Calculated properties

We ran rev-vdW-DF2 on the band of the antisymmetric C-H stretch of CH3 bonded to N (mixed with the C-H stretch of CH3 bonded to N; the lower in wavenumber of 2 such; 2 modes per cell) at the reacting site after the step HfCp(NMe2)3 → Hf(C5H5)(NMe2)2* + NMe2* on Si(100)-p(2×2) (clean, buckled dimers) (cell area 1.2 nm²) (remark: the product may have lower forms) and found that its mean length of the stretching bonds is 1.109 Å. We ran r2SCAN+rVV10 on the band of the Al-O stretch of OH bonded to Al and Hf (mixed with the rock of CH2 bonded to Al and C; one mode per cell) at the reacting site after the step O-H* + AlEt3 → O-AlEt2* + C2H6 on hydroxylated (-111) surface of monoclinic HfO2 with 2.3 terminal OH/nm² and 2.3 bridging OH/nm² (cell area 1.3 nm²) (remark: the product may have lower forms) and found that its mean length of the stretching bonds is 1.840 Å, its Cartesian force constant between the bond's two atoms (along the bond) is 9.0 eV/Å² and its share of the named motion in the band is 35 %. When the band of the O-H stretch of weakly hydrogen-bonded OH bonded to Hf and Si (one mode per cell) at the reacting site after the step O-HfCl3* + H2Se → O-HfCl2(SeH)* + HCl (earlier: HfCl4 binds at O-H and loses Cl as HCl) on low-cristobalite SiO2(101) (single-silanol coverage: 4.9 nm⁻²) (cell area 1.6 nm²) is calculated with HSE06-D3(BJ) (remark: the product may have lower forms), the mean length of the stretching bonds is 0.970 Å. We ran r2SCAN+rVV10 on the band of the C-C stretch of CH3 bonded to C (the 3rd highest in wavenumber of 3 such; 2 modes per cell) at the reacting site after the step N-H* + Mo(NtBu)2(NMe2)2 → N-Mo(NtBu)2(NMe2)* + HNMe2 on β-Si3N4(0001) surface terminated with 6.0 NH2 and 6.0 NH per nm² (cell area 1.5 nm²) (remark: the product may have lower forms) and found that its mean length of the stretching bonds is 1.533 Å, its Cartesian force constant between the bond's two atoms (along the bond) is 15.9 eV/Å² and its share of the named motion in the band is 74 %.